DFT results

Task: estimate the HISS result for a pair made of Ga-site Fe and an interstitial H atom in beta-gallium sesquioxide (space group C2/m) (on the Ga site with 6 O neighbours at a mean 2.00 Å, net spin 4 μB at charge +2 and 5 μB at charge +1) (remark: the pair isn't bound at some charges).
Answer: generalised configuration coordinate offset ΔQ between the +2 and +1 charge states 2.01 amu^½ Å and maximum atomic displacement between charge states +2 and +1 0.16 Å

Q: What does r2SCAN give for S on O's site next to a vacancy of O in monoclinic HfO2 (space group P21/c) (on the O site with 3 Hf neighbours at a mean 2.08 Å and the O site with 3 Hf neighbours at a mean 2.08 Å, net spin 1 μB at charge +3 and 0 μB at charge +2, in a metastable form at charge +3) (remark: it has rearranged away from the named sites; one charge is never the lowest (negative U))?
A: The generalised configuration coordinate offset ΔQ between the +3 and +2 charge states is 3.05 amu^½ Å and the maximum atomic displacement between charge states +3 and +2 is 0.18 Å.

Q: What does HISS give for a pair made of As-site O and a vacancy on the As sublattice in GaAs (gallium monoarsenide) (net spin 1 μB at charge -1 and 0 μB at charge -2, in a metastable form at charge -1) (remark: one charge is never the lowest (negative U); the same atoms are lower as another defect)?
A: The generalised configuration coordinate offset ΔQ between the -1 and -2 charge states is 9.52 amu^½ Å and the maximum atomic displacement between charge states -1 and -2 is 0.89 Å.

Q: What does DD-r2SCAN give for a pair made of O-site S and Si-site Sn in alpha-quartz silicon(IV) oxide (net spin 1 μB at charge +3 and 0 μB at charge +2, in a metastable form at charge +3) (remark: it has rearranged away from the named sites; one charge is never the lowest (negative U); an unsure charge correction)?
A: The generalised configuration coordinate offset ΔQ between the +3 and +2 charge states is 4.08 amu^½ Å and the maximum atomic displacement between charge states +3 and +2 is 0.30 Å.